Simulation summary

monoclinic Hf2NbO8Ti in C2/m; PET-OMat-S (machine-learned potential) (remark: without LO-TO splitting); highest zone-center phonon frequency 772 cm⁻¹
Co2P in Fm-3m; PET-OMat-S (machine-learned potential) (remark: without LO-TO splitting); highest zone-center phonon frequency 400 cm⁻¹
monoclinic BInN2 in Cm; DFT (PBEsol) (remark: without LO-TO splitting); highest zone-center phonon frequency 1041 cm⁻¹
cubic Mg3O4Zn in Pm-3m; DFT (PBE) (remark: without LO-TO splitting); highest zone-center phonon frequency 506 cm⁻¹